Computed values

the aqueous reaction HF + H8O13Si8 (SMILES O[Si]12O[SiH]3O[SiH]4O[SiH]5O[SiH](O3)O[SiH](O[SiH](O5)O[SiH](O4)O1)O2) → H9FO13Si8 (SMILES O[SiH]1O[SiH]2O[SiH]3O[SiH](O1)O[SiH]1O[SiH](O3)O[SiH](O2)O[Si](O)(F)O1), undissociated molecules at 1 mol/L in pure water, no explicit solvent by LC-ωPBE-D3(BJ)/SMD//B3LYP-D4 (remark: checked against only a few measurements; the continuum hydrates HF too weakly) -> reaction free energy at 25 °C -4.6 kJ mol⁻¹
clean C54-TiSi2(001), reaction Mo(C6H6)2 → C12H11Mo* + H* (by C-H scission), 1.57 nm² slab cell, gas phase at 10 Pa by transition-state theory on optB88-vdW//r2SCAN+rVV10 (remark: r2SCAN+rVV10 missed its lab check on sticking probabilities; a lower, reacted state exists; a structure isn't fully relaxed; the saddle may be that of another motion; the slab has a lower form) -> log10 of the fraction of impinging molecules that react at 250 °C -8.3
Ru(0001) with a terrace F density of 8.9 per nm², etch step *RuF3 + *F → RuF4(g) (the Ru is an adatom, and takes F from the terrace), cell area 1.01 nm² by transition-state theory on r2SCAN+rVV10 (remark: not checked against measurements; the path was followed in a higher electronic state; the products lie above the transition state) -> log k (k in s⁻¹) for barrier crossing from the initial state at 25 °C 11.4, log k (k in s⁻¹) for barrier crossing from the initial state at 250 °C 11.9, log k (k in s⁻¹) for barrier crossing from the initial state at 600 °C 12.2
Si(100)-(2×1) passivated with one Cl per dimer atom (two per dimer), etch step (*Si)2(*SiCl)SiCl + Cl(g) → (*Si)2SiCl2 + *SiCl• (Cl• breaking the Si-Si dimer bond), cell area 1.18 nm² by RPBE//r2SCAN+rVV10 (remark: not checked against measurements; without the halogen atom's spin-orbit coupling) -> E_ads before reaction (negative = bound) -0.12 eV, E(product) − E(separated reactants) -0.74 eV
isolated Ar⁰–Br⁰ atom pair, lowest-energy state found, with respect to the isolated atoms by scalar-relativistic CCSD(T) (remark: not checked against measurements) -> interaction potential at an internuclear distance of 1.5 Å 19.09 eV, interaction potential at an internuclear distance of 1.6 Å 13.87 eV, interaction potential at an internuclear distance of 1.8 Å 7.095 eV, interaction potential at an internuclear distance of 2 Å 3.553 eV, interaction potential at an internuclear distance of 2.2 Å 1.736 eV, interaction potential at an internuclear distance of 2.4 Å 0.822 eV
amorphous InGaZnO4 quenched at 3 K/ps, O atom (bonded to 1 In, 1 Ga and 2 Zn; 3.94 Å from the defect) at an O vacancy (charge 0; the missing O was bonded to 3 Ga; nearest metals Ga at 1.7 Å, Ga at 1.9 Å, Ga at 2.4 Å, Ga at 2.8 Å and Zn at 3.3 Å) by LAK on r2SCAN geometries (remark: such values missed their lab check; a learned potential made the glass) -> nuclear quadrupole coupling constant C_Q of ¹⁷O -2.82 MHz
[HfCl(OH)(H2O)6]2+ cation in aqueous media, spin singlet, dodecahedral coordination by B3LYP-D4/C-PCM with no outer waters -> O–H distance for the bond involving the most positive hydrogen atom 0.972 Å, E_ZPE 429.1 kJ mol⁻¹, CN_Hf 8
carbon (Fd-3m), Al at a substitutional site (Al(C)), charge +1, spin 1, about C3v symmetry, nucleus: C with 4 C at 1.54 to 1.56 Å, 2.53 Å from the atom with the most spin, mean of 3 alike by HSE06 (remark: probably depends on the cell's size) -> smallest-magnitude principal value of the ¹³C hyperfine tensor -0.20 MHz, ¹³C hyperfine tensor eigenvalue with the second-largest absolute value 0.68 MHz, ¹³C hyperfine principal value Azz (largest in magnitude) 2.18 MHz, core contribution to A_iso(¹³C) -0.74 MHz
reaction [Hf(OH)4(H2O)2] + HNO2 ⇌ [Hf(NO2)(OH)3(H2O)2] + H2O in aqueous solution, ligand, in any protonation state: nitrite by DLPNO-CCSD(T)/CBS//B3LYP-D4 plus ωB97M-V/SMD solvation with no outer waters (remark: not checked against measurements, and ωB97M-V/SMD's mean absolute error on binding constants is 8.1 log units) -> common logarithm of the reaction equilibrium constant at 25 °C 4.1
Mg5 cluster adsorbed on monolayer WSe2, unreacted with the surface by r2SCAN+rVV10 (remark: this method missed its lab check) -> energy of the heaped or upright form less the flat-lying form 0.22 eV
amorphous gallium zinc oxide with an atomic Ga:Zn ratio of 1:1, Ga atom (neighbours O at 1.82, 1.83, 1.88 and 1.91 Å; nearest metal Zn at 3.03 Å; 4.11 Å from the defect) at an O vacancy holding one H (charge 0; as H on metal; the missing O was bonded to 1 Ga and 3 Zn; nearest metals Zn at 2.0 Å, Zn at 2.0 Å, Ga at 2.0 Å, Zn at 2.1 Å and Zn at 3.6 Å) by r2SCAN (remark: not checked against measurements; a learned potential made the glass; this method's Ga and In couplings were 30 to 70% too small in two measured radicals; the isotropic part lacks core polarization; this form is never the stable one in HSE06) -> a_iso for ⁶⁹Ga 73.2 MHz, ⁶⁹Ga principal hyperfine coupling (smallest in magnitude) 68.5 MHz, ⁶⁹Ga hyperfine tensor eigenvalue of second-largest magnitude 69.2 MHz, ⁶⁹Ga hyperfine coupling Azz (largest-magnitude principal value) 81.9 MHz
polar orthorhombic (Pca2_1) HfO2, Sc on 6.25% of cation sites, compensating O vacancies on 1.56% of O sites, uncompensated O vacancies on 1.56% of O sites, zero stress, single Hf30Sc2O62 SQS, homogeneous polarization switching via Pbcm, O ions crossing the cation planes by r2SCAN+rVV10 -> transition-state cell volume normalised by the number of cation sites 32.22 Å³, computed band gap (at the transition state) 1.4 eV
amorphous In-Ga-Zn-O (In:Ga:Zn = 4:1:1), O atom (bonded to 3 In and 1 Ga; 3.37 Å from the defect) at interstitial H (charge -1; as a hydroxyl; nearest metals In at 2.4 Å, Zn at 2.6 Å, In at 2.8 Å, In at 2.8 Å and In at 3.1 Å) by LAK on r2SCAN geometries (remark: such values missed their lab check; a learned potential made the glass; metals trap two of the electrons, and in HSE06 such forms are almost never as stable as charge +1; includes a lasting rearrangement of the glass) -> nuclear quadrupole coupling constant C_Q of ¹⁷O 1.77 MHz
ordered In0.75Al0.25As (P-43m), O in an interstitial position (O(i)), atomically ordered alloy by DD-RSH-CAM (remark: a lower state may be missing; this method missed its lab check) -> only stable charge state 0.00 e
pristine (010) facet of Pnma NiSi (smallest lattice constant b), C atom (bonded to H and 2 C, and to Ni of the surface) of intact adsorbed thiophene, surface concentration Γ = 0.89 nm⁻² by RPBE ΔSCF on r2SCAN+rVV10 geometries (remark: not checked against measurements; the thin slab distorts; the surface is metastable, as it has a lower form) -> core-level C 1s binding-energy shift (relative to C bonded to H and 2 C in gaseous thiophene, after adding the adsorbate-free surface's work function) -1.21 eV
single adatom of Ru on the Mo(110) substrate capped with one pseudomorphic Ta layer by transition-state theory on r2SCAN+rVV10 (remark: not checked against measurements; the added element's arrangement is assumed) -> adatom hop rate per path along the easy diffusion direction at 25 °C 2.1 s⁻¹, adatom hop rate per path along the easy diffusion direction at 100 °C 530 s⁻¹, adatom hop rate per path along the easy diffusion direction at 250 °C 290000 s⁻¹, adatom hop rate per path along the easy diffusion direction at 400 °C 9.6e+06 s⁻¹
CH3C(C)OH/Ir(211) by optB88-vdW//rev-vdW-DF2 (remark: the same calculation in rev-vdW-DF2 missed its lab check) -> formation energy referenced to gas-phase CH4, H2O and H2 2.15 eV
Mn2 cluster adsorbed on monolayer WS2, unreacted with the surface by PBEsol (remark: the same calculation in r2SCAN+rVV10 missed its lab check; rests on an intact structure that is metastable against reacting with the surface; the heaped form may be barely stable, or a saddle; its magnetic state differs between methods) -> energy of the heaped or upright form less the flat-lying form 0.67 eV
wurtzite GaN, (0001) film at -3% biaxial strain, single domain by LDA (remark: not checked against measurements) -> 33 component of the piezoelectric stress tensor e 0.53 C/m2, 31 component of the piezoelectric stress tensor e -0.75 C/m2, 15 component of the piezoelectric stress tensor e -0.48 C/m2, effective e31 of a clamped film -0.88 C/m2
clean TiN(100), reaction RuCp2 → C10H9Ru* + H* (by C-H scission, on the surface's metal atoms; RuCp2 = bis(cyclopentadienyl)ruthenium), supercell area of 1.16 nm² by optB88-vdW//r2SCAN+rVV10 (remark: r2SCAN+rVV10 missed its lab check on barriers) -> surface reaction barrier starting from the adsorbed state 1.43 eV, transition-state energy referenced to the reactants at infinite separation 0.68 eV
2H-molybdenum disulfide (P6_3/mmc), H in an interstitial position (H(i)), 2H polytype, at the measured lattice, charge -1, atom: Mo with 6 S at 2.36 to 2.74 Å, 4.2 Å from the defect by r2SCAN ΔSCF (remark: such values missed their lab check, which had only other elements) -> Mo 3d XPS chemical shift relative to the defect-free host -1.11 eV, initial-state Mo 3d binding-energy shift with respect to the pristine crystal -0.96 eV, final-state term of the Mo 3d CLS (referenced to the defect-free bulk) -0.15 eV
bare Cu(111) slab, inhibitor layer of 1-hexene (bound by BuCHCH2 → C6H11* + ½ H2), supercell area of 1.48 nm² by r2SCAN+rVV10 (remark: this method missed its lab check on layers' densities and losses; the full layer is unfavourable at 200 °C and 100 Pa) -> θ_sat, until sites run out or further molecules gain over 0.5 eV less than the first 2.7 molecules per nm²
gas-phase reaction between TiI4 and SiH2 yielding the insertion product Ti(SiH2I)I3 by collision theory for hard spheres 5 Å across (remark: not checked against measurements; no saddle was found, and the real rate may be far lower; one step's saddle wasn't found in DFT; may be far slower at low pressure) -> log10 of an upper limit on the rate constant (cm³ molecule⁻¹ s⁻¹) at 100 °C in the high-pressure limit -9.4, log10 of an upper limit on the rate constant (cm³ molecule⁻¹ s⁻¹) at 200 °C in the high-pressure limit -9.3, log10 of an upper limit on the rate constant (cm³ molecule⁻¹ s⁻¹) at 300 °C in the high-pressure limit -9.3, log10 of an upper limit on the rate constant (cm³ molecule⁻¹ s⁻¹) at 400 °C in the high-pressure limit -9.3
the gas-phase reaction [Al(OiPr)3]2 → 2 Al(OiPr)3 by a collision-limit estimate on PBE0-D3(BJ) (remark: not checked against measurements) -> log10 of an upper bound on the high-pressure rate constant in s⁻¹ at 200 °C -11.1, log10 of an upper bound on the high-pressure rate constant in s⁻¹ at 300 °C -5.7, log10 of an upper bound on the high-pressure rate constant in s⁻¹ at 400 °C -1.8